crystal & symmetry & theory & result \\
\hline
V2Ni & I4/mcm & r2SCAN meta-GGA & maximum local moment m_max 0.74 Bohr magnetons; saturation magnetisation μ_0M_s 0.00 T; absolute DOS spin polarization at EF 0.0 %; energy change from FM to the most stable non-FM ordering -15 meV per magnetic atom \\
AuCl & I41/amd & HSE06 hybrid DFT & theoretical bandgap 2.29 eV \\
NaCu3Te2 & C2/m & r2SCAN meta-GGA & high-frequency relative permittivity 9.28; frequency of the lowest-lying optic mode at the zone centre 29 1/cm; maximum zone-center phonon frequency with LO-TO splitting 214 1/cm \\
TiH3 & Pm-3n & DFT-LDA & heat of formation -0.44 eV per atom \\